First-principles data

G0W0+BSE gives TaLi7O6 [R3] (+1% biaxial strain in the (10-10) plane, other dimensions held) a binding energy of the lowest direct exciton of 1.918 eV, an energy of the lowest bright exciton of 5.577 eV and a refractive index at 589 nm with excitons of 1.876.
TASK predicts that Be3Hg2Se3Te2 [Cm] has a calculated band gap of 1.30 eV.